{"compound": "mercury dibromide (HgBr₂)", "space_group": "P-3m1", "system": "neutral V_Br, 27-atom supercell, Br-rich conditions", "method": "PET-OMat-S (machine-learned potential)", "remark": "doubtful: it includes the strain energy of another functional's geometry", "E_form [eV]": 1.44}
{"compound": "ZnPd₆La₂", "space_group": "P-3m1", "system": "neutral V_La, 27-atom simulation cell, with respect to the elemental phases", "method": "r²SCAN+SOC", "remark": "doubtful: it includes the strain energy of another functional's geometry", "E_form [eV]": 5.15}
{"compound": "AlGaFe", "space_group": "I4mm", "system": "neutral Al_Fe, 27-atom simulation cell, with respect to the elemental phases", "method": "AM05", "remark": "doubtful: it includes the strain energy of another functional's geometry", "E_form [eV]": 1.71}
{"compound": "MgRh2Si", "space_group": "Cmcm", "system": "neutral Mg vacancy, 24-atom cell, from the pure elements", "method": "r2SCAN meta-GGA", "E_form [eV]": 2.73}
{"compound": "ordered Ti₅Ge₁.₅Si₁.₅", "space_group": "Amm2", "system": "neutral Ge_Ti (next to 3 Ge, 3 Si and 2 Ti), 32-atom simulation cell, with respect to the elemental phases", "method": "PET-MAD-S 1.6 (machine-learned potential)", "E_form [eV]": 2.20}
{"compound": "Th2NAsO", "space_group": "P3m1", "system": "neutral N vacancy, 30-atom cell, from the pure elements", "method": "GGA-PBEsol", "E_form [eV]": 3.65}
{"compound": "NbRb₃Se₃Te", "space_group": "R3m", "system": "neutral V_Nb, 32-atom simulation cell, with respect to the elemental phases", "method": "SCAN+rVV10", "remark": "doubtful: it includes the strain energy of another functional's geometry", "E_form [eV]": 3.94}
{"compound": "Hf₃Ge", "space_group": "P1", "system": "neutral Hfᵢ, 32-atom supercell, Ge-rich conditions", "method": "HSE06 hybrid DFT", "remark": "doubtful: it includes the strain energy of another functional's geometry", "E_form [eV]": 5.30}